PBE+D3(BJ) predicts that the (100) surface of AgCuAl intermetallic in I4mm, #107 (14.2 Å film) (remark: doubtful) has a density of states within about 0.2 eV of the Fermi level of 0.308 states/eV per atom.